Computed values

Task: estimate the PET-OMat-S (machine-learned potential) result for GaAl₄N₂P₃ (space group I4̄m2, no. 119) (-0.8% biaxial strain in the (001) plane).
Answer: atomic volume 16 Å³ per atom

Q: What does SOGGA give for Cd5S2Se3 (space group Imm2)?
A: The enthalpy of formation is -0.5 eV atom⁻¹.

Measurements on ZnSe (cubic, F-43m) find a refractive index of 2.6 (single crystal, at 633 nm). Measurements on ZnSe (zincblende, F-43m) find an electronic permittivity of 6.2 (300 K).
Task: estimate the DFT (r2SCAN) result for ZnSe (space group Cm).
Answer: mean clamped-ion dielectric constant 6.332 and zero-frequency electronic refractive index (directional average) 2.516

Q: What does DFT-PBEsol give for BaCuZn₂Ga (space group Imm2, no. 44)?
A: The enthalpy of formation is -0.2 eV atom⁻¹.